{"compound": "HgGaSbTe", "space_group": "R3m, rhombohedral", "method": "r²SCAN", "average volume per atom [A^3/atom]": 31.9}
{"compound": "CaBi2Te4", "space_group": "R-3m, rhombohedral", "method": "AMSET without the carriers' screening of phonons (r2SCAN's bands fitted to HSE06's, with spin-orbit coupling)", "AMSET hole drift mobility at T = 600 K [cm²/(V s)]": 29, "AMSET-calculated p-type power factor maximized over carrier concentration at 600 K [μW/(cm K²)]": 3.2, "thermoelectric power from AMSET for 10¹⁹ holes/cm³ at 600 K [μV K⁻¹]": 80, "p-type zT_max at 600 K for an assumed κ_lat": 0.15, "AMSET hole mobility along the second-best axis at 600 K [cm²/(V s)]": 41, "intrinsic hole–polar-phonon scattering rate at 600 K [per ps]": 158.0}
{"compound": "thortveitite-type In2Si2O7", "method": "r²SCAN", "formation energy [eV/atom]": -2.51}
{"compound": "AgMg2InSe4", "space_group": "Cm, monoclinic", "method": "r2SCAN+rVV10", "hardening of the highest Raman-active phonon for 1% linear compression [1/cm]": 12.7}
{"compound": "BiSb3Te6", "space_group": "R3m, rhombohedral", "method": "HSE", "assured electron DOS mass mde calculated with the HSE06 hybrid functional [m_0]": 0.42, "smallest HSE06 direct gap between the first and second conduction bands near the band edge (up to 5 eV) [eV]": 0.01, "HSE06 mean in-plane electron mass m*∥ [m_0]": 0.12}
{"compound": "L12 Pd3Au", "space_group": "Pm-3m, cubic", "method": "r²SCAN", "Fermi velocity (RMS average) [10⁵ m/s]": 4.82}
{"compound": "Li3Ba2AgBi4", "space_group": "P-4m2, tetragonal", "method": "r2SCAN+rVV10", "bulk modulus B [GPa]": 38}
{"compound": "Hf4ZrC4", "space_group": "P-1, triclinic", "method": "r²SCAN", "bulk modulus B [GPa]": 201}
{"compound": "TiC", "space_group": "Pm-3m, cubic", "method": "G0W0 from r2SCAN", "hot-electron lifetime at 2 eV (G0W0) [fs]": 5.0, "electron inelastic mean free path λ at 2 eV in the G0W0 approximation [nm]": 2.2, "electron inelastic mean free path λ at 5 eV in the G0W0 approximation [nm]": 0.5, "inelastic lifetime τ of 2 eV holes in the G0W0 approximation [fs]": 3.0, "inelastic mean free path (IMFP) of 2 eV holes from G₀W₀ [nm]": 1.83}
{"compound": "Mg2ZnP2 (10-11)", "space_group": "P3m1, trigonal", "method": "r2SCAN+rVV10", "γ_surf [J m⁻²]": 0.73}
{"compound": "Ba2CdAs2", "space_group": "Cmc21, orthorhombic", "method": "HSE06+D3", "calculated bandgap energy [eV]": 1.18}
{"compound": "La3Al5O12 garnet", "method": "r²SCAN", "maximum directional lattice thermal conductivity at room temperature from the Boltzmann transport equation with r2SCAN [W m⁻¹ K⁻¹]": 7.97}